Computed values

Calculations on an In atom (bonded to 5 O; 3.29 Å from the defect) at interstitial H (charge +1; as a hydroxyl; nearest metals In at 2.5 Å, In at 2.6 Å, In at 2.6 Å, In at 2.7 Å and Ga at 2.8 Å) in amorphous oxide with a metal composition of In:Ga:Zn = 4:1:1 with HSE06 on r2SCAN geometries (remark: such values missed their lab check, which had only other elements; a learned potential made the glass) yield a C_Q (e²qQ/h) of ¹¹⁵In of 194 MHz. Calculations on substitutional N on the O site adjacent to substitutional Hf on the La site in A-La2O3 (charge +1, spin 1/2, on the O site with 6 La at a mean 2.73 Å, about C1 symmetry, nucleus: Hf with 5 O at 2.04 to 2.19 Å and 1 N at 2.32 Å, part of the defect, 2.32 Å from the atom with the most spin) with HSE06 (remark: this charge is never the stable one) yield a Voronoi atomic spin population ρ of -0.012 electrons, a s-orbital spin population in the atom's PAW sphere of -0.001 electrons and a d-orbital spin population in the atom's PAW sphere of -0.011 electrons. Calculations on an O atom (bonded to C and Si, and to Al of the surface) of intact adsorbed Si(OEt)4 on a-Al2O3 (7.2 OH/nm²) (coverage 0.45 per nm²) with PBEsol ΔSCF on r2SCAN+rVV10 geometries (remark: its lab check passed, but had no case like this; one small patch, and a learned potential made the glass; the surface is metastable, as it has a lower form) yield an EB(O 1s) (adsorbate-free surface E_vac = 0, calibrated to one experimental line) of 538.64 eV and an O 1s chemical shift referenced to the substrate's own O 1s line of 2.60 eV. Calculations on Co(Me-amd)2/SiHCl3/H2 thermal ALD of CoSi2 on Co/Si-terminated CoSi2(110) (doses: 10 Pa for 2 s then 100 Pa for 10 s then 100 Pa for 10 s, with 5 s purges, Me-amd: N,N'-dimethylacetamidinate) with a mean-field microkinetic model on optB88-vdW//rev-vdW-DF2 (worse than guessing on published processes) (remark: this model missed its lab check; the model has no sink for the precursor's carbon, so any that stays limits growth; self-limited growth, off the film's composition, with solid Si3N4 favoured) yield a net Co GPC at 200 °C of 0.65 atoms/nm² and a net Si GPC at 200 °C of 0.66 atoms/nm². Calculations on ZrO2:(Si,Sn) in the polar Pca2₁ phase, on 3.12% and 3.12% of cation sites respectively (stress-free, one quasi-random Zr30SiSnO64 cell, uniform polarization reversal with the polar and spacer layers swapping roles) with LDA (remark: not checked against measurements; the band's highest image may be no saddle) yield a ΔEsw (switching barrier) of 18.1 meV per formula unit. With CCSD(T)//ωB97X-D3(BJ), we obtain for the gas-phase electron-impact dissociative ionization e + WCl4(OH) → WCl3(OH)⁺ + Cl + 2e (remark: not checked against measurements) a thermochemical threshold at 0 K of 10.84 eV. With r2SCAN+rVV10 on rescaled rev-vdW-DF2 geometries, we obtain for the Ta_Mo defect 0.7 Å below the Mo(111) surface (remark: the same calculation in rev-vdW-DF2 missed its lab check on pure metals) a Ta-for-Mo substitution energy vs. solid tantalum and molybdenum of -0.18 eV and an energy of the impurity at this site relative to the same kind of site 5.2 Å deep (negative means more stable here) of 0.21 eV. Calculations on Ni solute at a Σ17 [001](410) symmetric tilt GB in fcc Cu (substituting for Cu 1.9 Å from the boundary plane, one solute atom per 0.79 nm²) with r2SCAN (remark: this method missed its lab check) yield a segregation energy from substitutional solution in bulk copper (negative when the solute is bound) of 0.04 eV. Calculations on Rh(EtCp)(cod) adsorbed on Rh(211) precovered with 1.1 (EtCp) per nm² (1.78 nm² cell, cod: 1,5-cyclooctadiene) with r2SCAN+rVV10//rev-vdW-DF2 (remark: the same calculation in rev-vdW-DF2 missed its lab check on clean surfaces; an adsorbate's ring lies on the surface, and has nearly left its metal; an adsorbed state may be short-lived; the slab's lower magnetic state isn't used) yield a ΔE_ads relative to the clean surface (positive = weaker adsorption) of 0.77 eV. With one-shot HSE06 on r2SCAN+rVV10 orbitals and geometries, we obtain for a substrate-free Hf0.5Zr0.5O2 film 6 cation layers thick, cut parallel to the (-111) plane of the monoclinic P21/c crystal (Hf and Zr in alternate planes, with 2 H2O taken up on each face, doped with 1 La for Hf and 1 interstitial H per 44 Å² cell, dopants in the outermost cation layer at the face with the higher vacuum level before doping) (remark: not checked against measurements) an energy of solution of hexagonal La2O3 with uptake of H2O and formation of monoclinic HfO2 of -0.571 eV per La. With DD-r2SCAN, we obtain for substitutional Sn on the Si site adjacent to substitutional F on the O site in α-quartz SiO2 [P3_221] (net spin 1 μB at charge 0 and 0 μB at charge -1, in a metastable form at charge -1) (remark: it has rearranged away from the named sites) a mass-weighted displacement ΔQ between charge states 0 and -1 of 4.97 amu^½ Å and a maximum displacement of any atom between the q = 0 and q = -1 geometries of 0.40 Å. With r2SCAN, we obtain for W migration by the vacancy mechanism in IrAl [Pm-3m] (on Ir's site, paired with a vacancy of Ir) (remark: not checked against measurements; the ideal crystal is unstable in this method; a structure wasn't relaxed in its final electronic state; an upper bound; activation energies built on it missed their lab check) an activation energy for migration in three dimensions of 5.01 eV and a highest transition-state energy among the impurity hops, referenced to the ground-state impurity–vacancy complex of 4.30 eV.